Calculated properties

Q: What does HSE06 give for a Li substitutional on Zn in BaZnP2O7 in #2 (remark: further charges may be stable)?
A: The (-1/0) defect level above the top of the valence band is 0.77 eV and the (-1/0) defect level below the bottom of the conduction band is 5.74 eV.

Task: estimate the r2SCAN with HSE06 band edges result for a Li substitutional on Sr in ordered Sr0.5Ca0.5O in #141 (remark: further charges may be stable).
Answer: (-1/0) defect level above the top of the valence band 0.95 eV and (-1/0) defect level below the bottom of the conduction band 4.07 eV

Q: What does r2SCAN with HSE06 band edges give for O vacancy in LiCl·H2O in Cmcm (remark: further charges may be stable)?
A: The (0/+2) defect level above the top of the valence band is 1.99 eV and the (0/+2) defect level below the bottom of the conduction band is 4.95 eV.

Q: What does r2SCAN+rVV10 with HSE06 band edges give for interstitial Cd in ordered Cd0.75Zn0.25Se in #215 (remark: further charges may be stable)?
A: The (0/+2) defect level above the top of the valence band is 1.60 eV and the (0/+2) defect level below the bottom of the conduction band is 0.10 eV.

Task: estimate the r2SCAN with HSE06 band edges result for an O substitutional on As in RhSbAs in #14 (remark: further charges may be stable).
Answer: (-1/+1) defect level above the top of the valence band 0.40 eV and (-1/+1) defect level below the bottom of the conduction band 0.19 eV

Task: estimate the HSE06 result for Cu vacancy in CuAlTeSe in Cc.
Answer: (-1/0) defect level above the top of the valence band 0.07 eV and (-1/0) defect level below the bottom of the conduction band 2.09 eV

Task: estimate the HSE06 result for an O vacancy defect in orthorhombic LaScO3 (4c (0.47, 0.25, 0.6)) (remark: further charges may be stable).
Answer: (+1/+2) defect level above the top of the valence band 3.22 eV, (+1/+2) defect level below the bottom of the conduction band 2.63 eV, (0/+1) defect level above the top of the valence band 4.18 eV and (0/+1) defect level below the bottom of the conduction band 1.67 eV

Q: What does HSE06 give for a H interstitial in Se2S in #5?
A: The (0/+1) defect level above the top of the valence band is 0.66 eV, the (0/+1) defect level below the bottom of the conduction band is 1.39 eV, the (-1/0) defect level above the top of the valence band is 1.24 eV and the (-1/0) defect level below the bottom of the conduction band is 0.81 eV.

Q: What does r2SCAN with HSE06 band edges give for a P antisite on the Si site in MgSiP2 in #33 (remark: further charges may be stable)?
A: The (-1/+1) defect level above the top of the valence band is 1.79 eV and the (-1/+1) defect level below the bottom of the conduction band is 0.75 eV.

Task: estimate the r2SCAN with HSE06 band edges result for an As substitutional on Al in Al7BN8 in #8 (4b site (0.34, 0.24, 0.17)) (remark: further charges may be stable).
Answer: (0/+2) defect level above the top of the valence band 3.16 eV, (0/+2) defect level below the bottom of the conduction band 1.93 eV, (-2/0) defect level above the top of the valence band 4.33 eV and (-2/0) defect level below the bottom of the conduction band 0.76 eV

Q: What does r2SCAN with HSE06 band edges give for Mg on Cu's site in BiCuW2O8 in P-1 (remark: further charges may be stable)?
A: The (0/+1) defect level above the top of the valence band is 1.82 eV and the (0/+1) defect level below the bottom of the conduction band is 0.53 eV.

Q: What does r2SCAN+rVV10 with HSE06 band edges give for Sn vacancy in MgHgSn2P4 in I-4 (site 2d at 0 0.5 0.75)?
A: The (+1/+2) defect level above the top of the valence band is 0.26 eV, the (+1/+2) defect level below the bottom of the conduction band is 1.09 eV, the (0/+1) defect level above the top of the valence band is 0.31 eV and the (0/+1) defect level below the bottom of the conduction band is 1.04 eV.